Simulation summary

Zn4SeTe3 (space group Pmm2), neutral vacant tellurium site (site 1 of 2), pure-element reservoirs, 32-atom supercell by DFT (r2SCAN) -> energy of formation 3.35 eV
NbW3Mo8 (space group Cmmm), vanadium at the molybdenum position (next to 6 Mo and 2 Nb), 12.5% V-doped by DFT (r2SCAN) -> electronic DOS in a window of about ±0.4 eV centered on the Fermi energy 0.505 states/eV per atom
Ca3NTe (space group R-3m), bromine at the tellurium position, 1/7 substitution by vdW-DF-C09 (remark: doubtful: it includes the strain energy of another functional's geometry) -> energy of substitution 0.95 eV
Ba3SrSi6 (space group Amm2) by GAM (remark: doubtful: it includes the strain energy of another functional's geometry) -> ΔE_mix vs. Cmcm Sr2Si3 and Cmcm Ba2Si3 2.274 meV atom⁻¹
Zn2Si3O8 (space group C2/m) by DFT-PBEsol -> unit cell dimension a 11.46 Å, cell length b 2.760 Å, length of lattice vector c 9.563 Å
MgSn2Sb2 (space group Cmc21), (010) surface, 8.6 Å film by r²SCAN+SOC -> conduction band minimum below the vacuum level 4.28 eV
Zn2InPN4 (space group Pmn21), Hg substituting for In, 1 in 4 by DFT (r2SCAN) -> energy of substitution 3.48 eV
Cd2Zn2SSe3 (space group Amm2), phosphorus at the selenium position (site 2 of 2), 1/12 substitution by hybrid DFT (HSE06) -> computed largest energy gap near the Fermi level 1.630 eV, computed E_LUMO − E_HOMO 0.000 eV
Mg4Pt5Al (space group P4/mmm), indium at the aluminum position, 1/4 substitution by BEEF-vdW (remark: doubtful: it includes the strain energy of another functional's geometry) -> energy of substitution 1.86 eV
V7Mo (space group R-3m), titanium at the molybdenum position, 1/4 substitution by DFT (r2SCAN) -> unit cell dimension a 8.466 Å, length of lattice vector c 10.49 Å, average distance from the impurity site to the 14 nearest atoms 2.785 Å, volumetric strain based on volume per atom 0.258 %
LaTaO4 (space group Cmc21), Au substituting for Ta, 1 in 4 by DFT-PBEsol -> energy of substitution 11.12 eV
Sr2AgZn (space group P4/mmm), neutral vacant silver site, pure-element reservoirs, 32-atom supercell by DFT-PBEsol -> energy of formation 0.55 eV
Ca6FeN5 (space group P63/mcm), neutral nitrogen self-interstitial, pure-element reservoirs, 24-atom supercell by mBEEF (remark: doubtful: it includes the strain energy of another functional's geometry) -> energy of formation 0.14 eV
WPt6Ag (space group P4/mmm), neutral Pt vacancy (next to 8 Pt and 4 W), 32-atom cell by DFT (r2SCAN) -> mean outward relaxation of the nearest neighbours around the defect -0.080 Å, max. displacement of host atoms 0.116 Å
HfS2Cl2 (space group C2/m), freestanding sheet, 2L by HSE06+D3 -> ionization potential (IP) 6.71 eV
Sc2W2C3 (space group C2/m), (001) surface, 5.2 Å film by DFT (r2SCAN) -> electronic DOS in a window of about ±0.2 eV centered on the Fermi energy 0.581 states/eV per atom
Sr5Mg (space group R32), Hf substituting for Sr (next to 3 Mg and 9 Sr), 1 in 20 by DFT (r2SCAN) -> energy of substitution 2.72 eV
LiUN2(001) surface (space group I41/amd), 5.5 Å thin film by DFT (r2SCAN) (remark: doubtful: it includes the strain energy of another functional's geometry) -> γ_surf 0.78 J/m2
YHfZn2 (space group P4/mmm), cadmium at the zinc position, 1/16 substitution by GAM (remark: doubtful: it includes the strain energy of another functional's geometry) -> energy of substitution 0.49 eV
Y2ZnSb4 (space group P-4m2) by N12 -> electronic DOS in a window of about ±0.4 eV centered on the Fermi energy 0.310 states/eV per atom
Y6PSe3S2(010) surface (space group C2/m), 5.9 Å thin film by DFT (r2SCAN) -> γ_surf 1.03 J/m2
hafnium disulfide (space group R-3m) by r²SCAN+D3(BJ) -> volume 22.6 Å³/atom
RuCo2Ni (space group P4/mmm), Au substituting for Ru, 12.5% Au by DFT (r2SCAN) -> unit cell dimension a 3.571 Å, length of lattice vector c 3.714 Å, average distance from the impurity site to the 12 nearest atoms 2.590 Å, volumetric strain based on volume per atom 1.028 %
Y2Ge3(001) surface (space group Immm), 12.5 Å thin film by BEEF-vdW -> electronic DOS in a window of about ±0.2 eV centered on the Fermi energy 0.639 states/eV per atom